Q: What does DD-RSH-CAM give for the Li_Zn defect in tetragonal Zn₂TeSe (space group P-4m2)?
A: The (0/−) defect level above the top of the valence band is 0.07 eV and the (0/−) defect level below the bottom of the conduction band is 2.36 eV.

Task: estimate the r2SCAN meta-GGA result for a neutral O vacancy in Sr2ZnGe2O7 (space group P-421m) (site 4e at 0.36 0.86 0.72, O-rich).
Answer: formation energy before geometry optimization 4.17 eV and change in net magnetic moment 0.0 μB

Q: What does r2SCAN meta-GGA give for rhombohedral Ti₂AlN (space group R-3m)?
A: The formation energy per atom is -1.22 eV/atom.

Q: What does DD-RSH-CAM give for the V_As defect in CuPt-ordered In₂AsP (remark: further charges may be stable)?
A: The (3+/+) defect level above the top of the valence band is 0.02 eV, the (3+/+) defect level below the bottom of the conduction band is 0.85 eV, the (+/−) defect level above the top of the valence band is 0.75 eV and the (+/−) defect level below the bottom of the conduction band is 0.12 eV.

Task: estimate the r2SCAN+rVV10 result for the neutral V_S defect in orthorhombic HfSnS₃ (space group Pnma) (site 4c at 0.27 0.25 0.22, S-rich).
Answer: formation energy before geometry optimization 3.32 eV and change in net magnetic moment 0.0 μB

Q: What does r2SCAN+rVV10 give for the random-alloy phase of Pd(S₀.₇₅Se₀.₂₅)₂ (space group Pbca)?
A: The avg. NN spacing (Pd–S) is 2.34 Å, the avg. NN spacing (Pd–Se) is 2.43 Å, the average S–S nearest-neighbor distance is 2.10 Å, the avg. NN spacing (S–Se) is 2.24 Å and the average Se–Se nearest-neighbor distance is 2.36 Å.

Q: What does r2SCAN with HSE06 band edges give for the Ge_Zn defect in kesterite CZGS (in the growth that favours it most) (remark: further charges may be stable)?
A: The E_form (EF at midgap) is 1.34 eV.

Q: What does r2SCAN+rVV10 with HSE06 band edges give for the Si_Al defect in monoclinic Ag₂Al₂TeSe₃ (space group C2) (in the growth that favours it most) (remark: further charges may be stable)?
A: The defect formation energy ΔHD,q (q = +1, EF = EV) is -0.48 eV, the defect formation energy ΔHD,q (q = 0, EF = EV) is 1.46 eV and the defect formation energy ΔHD,q (q = -1, EF = EV) is 3.20 eV.